First-principles data

Task: estimate the r2SCAN result for polar o-ZrO₂ with 6.25% of the cations replaced by Y and 1.56% of the O sites left vacant as compensation ((111) film, -1% epitaxial strain, one Zr₃₀Y₂O₆₃ SQS supercell) (remark: not checked against measurements).
Answer: a-axis length 5.267 Å, lattice constant b 5.071 Å and lattice constant c 5.118 Å

Q: What does RPBE-D3//r2SCAN+rVV10 give for Ti(OMe)4 adsorbed on α-cristobalite SiO2(101) with 4.9 single silanols per nm² (associative (non-dissociative) adsorption at 0.61 nm⁻²) (remark: the same calculation in r2SCAN+rVV10 missed its lab check; counts from the monomer, though the vapour can be largely dimers)?
A: The E_slab+ads − E_slab − E_ads,free is -1.09 eV.

Task: estimate the HSE06 result for fluorine interstitial (F_i) in amorphous In-Ga oxide with In:Ga = 2:1 (fluoride when the charge is -1, F bridging Ga, In and In at 2.11, 2.16 and 2.22 Å respectively, Fermi level at the CB minimum, chemical potential set by ½F₂) (remark: a learned potential made the glass; not checked against measurements; one site in one model).
Answer: energy of formation for charge state -1 -2.55 eV

Q: What does r2SCAN give for wurtzite-structure AlN with 8.33% of its cation sites occupied by Yb (fully relaxed, single Al₄₄Yb₄N₄₈ SQS) (remark: the same calculation in HSE06 missed its lab check; 4f levels left out)?
A: The theoretical bandgap energy (counting any defect levels) is 4.38 eV.

Task: estimate the PBEsol ΔSCF on r2SCAN+rVV10 geometries result for a surface Al atom (bonded to 6 Ni and 4 Al, and to B of the adsorbate; 0.1 Å above the adsorbate-free surface's top heavy atom) beside intact adsorbed BH3 on bare NiAl (110) substrate (surface coverage 1.08 nm⁻²) (remark: its lab check passed, but had no case like this; its calibration, in a metal, may not carry over).
Answer: Al 2p3/2 binding energy (referenced to the Fermi level, calibrated to one measured line) 72.65 eV

Task: estimate the DLPNO-CCSD(T)/CBS//B3LYP-D4 plus ωB97M-V/SMD solvation result for aqueous-phase silicon–oxygen bond scission by HF in silicon oxynitride modeled as the Si(NH₂)(OH)₂-OSiH₃ cluster (microsolvated by 3 extra waters, 1 mol/L etchant, associative route, not the most favorable path found) (remark: this method missed its lab check).
Answer: effective activation Gibbs energy at 25 °C (maximum rise above the lowest preceding minimum, reactants included) 96.1 kJ/mol

Task: estimate the r2SCAN+rVV10 result for a vacuum-separated HfO₂ (100) slab containing 8 cation planes and constructed from the tetragonal structure (space group P42/nmc) (top and bottom surfaces each with 3 NH₃ added per 37 Å², Miller indices of the 3.6 × 3.6 × 5.2 Å cell) (remark: not checked against measurements; some molecules are loosely bound and turn easily; sensitive to the arrangement of H).
Answer: bulk-referenced out-of-plane strain between cation planes 1 and 2 (labeled from the higher-vacuum-level side) -14.4 %, bulk-referenced out-of-plane strain between cation planes 2 and 3 (labeled from the higher-vacuum-level side) 10.2 %, bulk-referenced out-of-plane strain between cation planes 3 and 4 (labeled from the higher-vacuum-level side) -5.5 %, bulk-referenced out-of-plane strain between cation planes 4 and 5 (labeled from the higher-vacuum-level side) 5.1 %, bulk-referenced out-of-plane strain between cation planes 5 and 6 (labeled from the higher-vacuum-level side) -5.9 % and bulk-referenced out-of-plane strain between cation planes 6 and 7 (labeled from the higher-vacuum-level side) 11.2 %

Q: What does r2SCAN+rVV10 give for wurtzite-structure AlN with 16.7% of its cation sites occupied by In ((0001) film, -2% epitaxial strain, one Al₄₀In₈N₄₈ SQS supercell)?
A: The mean BEC of Al perpendicular to c is 2.55 e, the average Born effective charge of Al, ∥ c is 2.68 e, the mean BEC of In perpendicular to c is 2.63 e, the average Born effective charge of In, ∥ c is 2.82 e, the mean BEC of N perpendicular to c is -2.56 e and the average Born effective charge of N, ∥ c is -2.70 e.

Q: What does ωB97M-V/SMD//B3LYP-D4 with no outer waters give for the aqueous conversion of [BiF4(H2O)]⁻ (distorted square pyramidal, singlet) to [BiF4]⁻ (seesaw, singlet) (any H2O consumed or released counted as liquid water) (remark: not checked against measurements)?
A: The Gibbs energy change under standard-state conditions at 25 °C is -6.3 kJ/mol.

Q: What does RPBE on r2SCAN geometries give for vacancy-assisted tin migration in orthorhombic Si2 Ti1 (space group No. 70) (replacing silicon, with a silicon-site vacancy as its partner, axes labelled in order of increasing length a, b, c) (remark: not checked against measurements; activation energies built on it missed their lab check)?
A: The barrier to migration parallel to the (001) plane is 0.86 eV, the E_m (3D), upper bound is 0.91 eV and the highest saddle-point energy for solute jumps, relative to the most stable solute–vacancy pair is 0.74 eV.

Task: estimate the scalar-relativistic ωB97M-V result for a neutral Br atom interacting with a neutral Sb atom in vacuum (energies in the center-of-mass system, classical scattering by the repulsive branch of the lowest state identified) (remark: not checked against measurements).
Answer: σ_m at 100 eV 5.12 Å², σ_m at 300 eV 3.19 Å², σ_m at 1000 eV 1.77 Å² and σ_m at 3000 eV 0.924 Å²

Task: estimate the RPBE//r2SCAN+rVV10 result for the etch step (*N)2(*NH)SiF + COF2(g) → (*N)2SiF2 + *NH(COF) (COF2 breaking the Si-N back bond (to *NH)) on β-Si₃N₄(0001) passivated by 6.0 NH₂ and 6.0 NH per nm² (1.50 nm² supercell) (remark: not checked against measurements).
Answer: adsorption energy before reaction (negative if bound) 0.04 eV and product energy with respect to the separated reactants 2.89 eV

Q: What does r2SCAN+rVV10//rev-vdW-DF2 give for the cyclo-CCCHCHCH adsorption structure on Mo(111) (remark: the same calculation in rev-vdW-DF2 missed its lab check)?
A: The ΔE_form (ref. CH₄(g) and H₂(g)) is 4.54 eV.

Task: estimate the LDA + Kubo-Greenwood on PBEsol geometries result for randomly placed Al atoms on Lu sites in Al2Lu (space group Fd-3m) (5.9 per 100 lattice sites, or 18% of the Lu sites, atoms at rest, averaged over directions) (remark: not checked against measurements).
Answer: residual (zero-temperature) resistivity 69.1 uOhm cm and residual resistivity per unit defect concentration 12 μΩ cm per % of sites

Q: What does r2SCAN+rVV10 give for H₂O₂/Cl/Si₀.₅Ge₀.₅(100)-(2×1) with 1 ML Cl, i.e. one Cl per surface dimer atom (associative (non-dissociative) adsorption at 0.82 nm⁻²) (remark: one random arrangement of the alloy; at best metastable, as a reacted form is lower in r2SCAN+rVV10)?
A: The adsorbate net charge from Bader analysis is -0.06 e and the vacuum level shift upon adsorption is -0.21 eV.

Q: What does r2SCAN+rVV10 on r2SCAN geometries give for interstitial Ni in amorphous CaMgSi₂O₆ (ground-state site in each structural model, averaged over models) (remark: not checked against measurements; a learned potential made the glass)?
A: The transition level ε(2+/+) measured from the VBM is 2.24 eV, the transition level ε(+/0) measured from the VBM is 3.17 eV and the transition level ε(0/-) measured from the VBM is 3.92 eV.

Q: What does r2SCAN give for InGaZnO₄:Ta (R3m, 11.1% substitution on the Ga site, [Ta] = 1.4×10²¹ cm⁻³) (gallium and zinc occupying different crystal layers, neutral dopant superlattice, r2SCAN cell parameters of the undoped host, SOC excluded) (remark: not checked against measurements)?
A: The electron Fermi energy referenced to the conduction band edge is 1.800 eV.

Task: estimate the r2SCAN result for the rutile TiO₂ (111)[11̄0] symmetric tilt grain boundary (remark: not checked against measurements; may depend on the cell's size).
Answer: separation work 1.97 J/m2

Task: estimate the r2SCAN+rVV10 result for a full inhibitor layer of isopropanol (bound by iPrOH → C3H7O* + ½ H2) on clean (100) surface of TiN (A = 1.78 nm², θ = 5.0 molecules nm⁻²) (remark: its electronic state is in doubt).
Answer: work function 2.89 eV

Task: estimate the HSE06 result for carbon incorporated on the oxygen sublattice next to nitrogen incorporated on the oxygen sublattice in bixbyite In₂O₃ (space group No. 206) (lowest-energy configuration for each charge state) (remark: not checked against measurements).
Answer: min eig(P_ij), elastic dipole tensor, q = +3, E_F − E_VBM = 0 (positive for expansion) 12.9 eV, elastic dipole tensor, middle principal component, q = +3, E_F at VBM, positive if the defect expands the lattice 13.8 eV and largest eigenvalue of the defect force-dipole tensor at charge +3, with the Fermi level at the valence band edge (positive when the defect expands the lattice) 16.5 eV

Q: What does transition-state theory on HSE06-D3(BJ)//r2SCAN+rVV10 (no better than guessing on published processes) give for the initial uptake of GeCl4 with no inhibitor on bare Si(100), with buckled dimers (p(2×2)) versus amorphous Si3N4 with 4.3 NH2 and 4.3 NH per nm² (precursor gas at 10 Pa) (remark: r2SCAN+rVV10 missed its lab check on sticking probabilities; first steps on ideal surfaces, not a film's selectivity; one patch of a glass that a learned potential made; the slab has a lower form; this approach missed its lab check on selectivity; uptake on bare Si may be too low)?
A: The log10 of the uptake-rate selectivity for bare Si over Si₃N₄ at 400 °C is 1.1, the log10 of the uptake-rate selectivity for bare Si over Si₃N₄ at 500 °C is 1.2 and the log10 of the uptake-rate selectivity for bare Si over Si₃N₄ at 600 °C is 1.3.

Q: What does HSE06 on r2SCAN geometries give for an O atom (bonded to 2 In and 1 Ga at 1.84 to 2.10 Å) in reduced-density amorphous InGaZnO₄ (ρ = 4.75 g cm⁻³) (defect-free, melt-quenched sample 3) (remark: such values missed their lab check; a learned potential made the glass)?
A: The C_Q (e²qQ/h) of ¹⁷O is 4.76 MHz.

Task: estimate the r2SCAN+rVV10 result for one N atom on free-standing graphene with a six-atom hole (one ring) whose 6 rim atoms are replaced by N (remark: not checked against measurements; roughly relaxed, and needn't be a minimum or a saddle).
Answer: energy relative to the free atom (held at the neck of the widest channel) 0.09 eV

Q: What does transition-state theory on r2SCAN+rVV10 give for the etch step (*Si)2(*SiH)Si(OH) + HF(g) → (*Si)2SiF(OH) + *SiH2 (HF breaking the Si-Si dimer bond) on (2×1)-reconstructed Si(100) with OH/H-capped dimers (one of each per dimer), every OH on the same side of the row (1.18 nm² supercell) (remark: this method missed its lab check on barriers; a higher saddle may lie on the way; a lower path may exist)?
A: The base-10 logarithm of the forward rate per unoccupied site in s⁻¹, from the gas at 1 Torr, 250 °C is -6.8, the base-10 logarithm of the forward rate per unoccupied site in s⁻¹, from the gas at 1 Torr, 600 °C is -2.8, the common logarithm of the elementary-step rate constant in s⁻¹ at 25 °C, referenced to the adsorbed state is -15.4, the common logarithm of the elementary-step rate constant in s⁻¹ at 250 °C, referenced to the adsorbed state is -3.1 and the common logarithm of the elementary-step rate constant in s⁻¹ at 600 °C, referenced to the adsorbed state is 3.5.

Task: estimate the r2SCAN+rVV10 result for ZrCp(NMe2)3 adsorbed on Ru(0001), with a quarter layer of O in hcp hollows (2×2) (associative (non-dissociative) adsorption at 0.99 nm⁻²).
Answer: shortest interfacial N-Ru bond, adsorbate N to substrate Ru 2.22 Å, shortest interfacial Zr-O bond, adsorbate Zr to substrate O 2.20 Å, shortest interfacial H-Ru bond, adsorbate H to substrate Ru 1.94 Å, largest change in Zr–N bond distance upon adsorption 0.336 Å, largest change in C–H bond distance upon adsorption 0.058 Å and largest change in Zr–C bond distance upon adsorption 0.047 Å

Task: estimate the r2SCAN-D4/SMD//B3LYP-D4 result for the breaking of the silicon–silicon bond in Si(OH)₃-SiH₃ (a molecular model of silicon) by the F⁻ anion with the NH₄⁺ cation in water (microsolvated by 3 additional H2O, c(preassociated etchant) = 1 mol/L, associative path) (remark: this method missed its lab check).
Answer: relative Gibbs energy of the pre-reactive complex (25 °C, separated reactants as zero) 9.2 kJ/mol, Gibbs free energy of the first transition state (Si-F bond formation) relative to the separated reactants at 25 °C 40.6 kJ/mol, G(first intermediate, adduct) − G(separated reactants) at 25 °C 25.2 kJ/mol, Gibbs free energy ΔG at 25 °C of the second transition state, in which the Si–Si bond breaks, referenced to infinitely separated reactants 55.1 kJ/mol, relative free energy of the bond-cleaved second intermediate bearing a new group on its center (25 °C, sum of isolated reactants set to zero) 23.3 kJ/mol and TS3 free energy referenced to the free reactants (H transfer, 25 °C) 17.0 kJ/mol

Q: What does rev-vdW-DF2 give for MeSH adsorbed on bare cubic TaN(100), distorted (associative (non-dissociative) adsorption at 0.65 nm⁻²) (remark: the thin slab distorts; the surface is metastable, as it has a lower form)?
A: The shortest interfacial S-Ta bond, adsorbate S to substrate Ta is 2.61 Å.

Task: estimate the ωB97M-V/SMD//B3LYP-D4 result for aqueous Hf-O scission with H₂O₂ as the etching species (no O-O cleavage, Hf(OH)₂F-OHf(OH)₃ cluster for HfO₂) (alternative path (not the lowest found) with the incoming ligand adding to the metal first, 3 extra explicit waters, 1 M etchant) (remark: this method missed its lab check; rough, as a constrained structure stands in for a saddle; the metal has fewer neighbors than in many solids, so may react far more easily than its film; the metal may hold too few waters; ωB97M-V's barriers on metals are below measured ones; forms with a further bridge, which can be much lower, were left out).
Answer: effective activation Gibbs energy at 25 °C (maximum rise above the lowest preceding minimum, reactants included) 60.4 kJ/mol

Task: estimate the ωB97M-V//ωB97X-D3(BJ) result for the gas-phase dissociative electron attachment e⁻ + SbH2(vinyl) → SbH2 + C2H3⁻ (remark: not checked against measurements).
Answer: 0 K thermochemical limit for the reaction 2.02 eV

Q: What does PBEsol on rescaled r2SCAN geometries give for a carbon interstitial in cubic V (space group No. 229) (lowest-energy site, C coordinated by 6 V, C from CH₄ with H₂ released) (remark: the same calculation in r2SCAN missed its lab check on heats of solution; run without spin, though r2SCAN would give the crystal moments)?
A: The solution energy without ZPE correction is 0.25 eV and the heat of solution with the ZPE correction calculated in r2SCAN is -0.28 eV.

Task: estimate the HSE06 result for tetragonal (P42/nmc) HfO2 with In on 6.25% of the cation sites and compensating vacancies on 1.56% of the O sites (stress-free, one quasi-random Hf30In2O63 cell) (remark: the same calculation in r2SCAN+rVV10 missed its lab check; the tetragonal cell is distorted, and is tetragonal only on average).
Answer: mean static relative permittivity at constant strain 29.0, ε_min^S (static, smallest principal value) 18.8, second-largest principal static permittivity at constant strain 32.9 and highest principal static k value at fixed strain 35.4

Q: What does r2SCAN give for fluorine incorporated on the oxygen sublattice next to nitrogen incorporated on the oxygen sublattice in C-type Y₂O₃ (lowest-energy configuration for each charge state) (remark: not checked against measurements)?
A: The relaxation volume in charge state 0 is 3.8 Å³, the (dE_f/dε_∥)_min over orientations, (001) biaxial strain, tension positive, q = 0 is -38 meV/%, the (dE_f/dε_∥)_max over orientations, (001) biaxial strain, tension positive, q = 0 is -32 meV/%, the rate of change of the formation energy with uniaxial-stress tensile strain along [110], q = 0, lowest value over orientations is -31 meV/% and the strain derivative of the defect formation energy for uniaxial stress along [110] (tensile strain positive), charge state 0, maximum over defect orientations is 1 meV/%.